the (-111) surface of monoclinic HfO2, bare at first, then loaded with 5.3 HBr per nm² (1.31 nm² surface cell) was studied in HSE06//r2SCAN+rVV10 (remark: a rebuilt layer, which a real surface needn't reach), where its highest occupied level of the slab's upper half (relative to vacuum) equals -7.67 eV and its lowest unoccupied level of the slab's upper half (relative to vacuum) equals -3.02 eV. A Cl atom (in Cl3Ti; bonded to Ti) of the adsorbed product of the step TiCl4 → TiCl3* + Cl* on bare (10-10) face of AlN (surface coverage 1.08 nm⁻²) was studied in HSE06 ΔSCF on r2SCAN+rVV10 geometries (remark: not checked against measurements; the product may have lower forms), where its core-level Cl 2p3/2 binding-energy shift (relative to Cl bonded to Ti in gaseous TiCl4) equals -3.12 eV. Within DD-PBE0 on HSE06 geometries, a Ga-for-Zr substitution paired with an O-site vacancy (Ga_Zr–V_O) in monoclinic zirconia (No. 14) (charge +2, spin 1/2, on the O site with 3 Zr at a mean 2.09 Å, about C1 symmetry, nucleus: Zr with 7 O at 2.04 to 2.30 Å, 4.47 Å from the atom with the most spin) (remark: the isotropic part is numerically unsure by about 3 MHz; the isotropic part lacks core polarization) is found to have an isotropic ⁹¹Zr hyperfine coupling a of -1.55 MHz. Within r2SCAN ΔSCF on HSE06 geometries, an added Si atom (bonded to 4 O at 1.61 to 1.70 Å; 2.3 Å into the amorphous InGaZn4O7 from the interface) at Si on Zn's site with added H (charge +3; 3.7 Å into the amorphous InGaZn4O7 from the interface) in a stack of a-HfO2 on a-InGaZn4O7 (remark: atoms' shifts narrowly missed their lab check; one small model of the interface; includes a wider rearrangement of the stack) is found to have a core-level Si 2p binding energy (from the valence band maximum of amorphous InGaZn4O7, calibrated to one measured line) of 101.43 eV.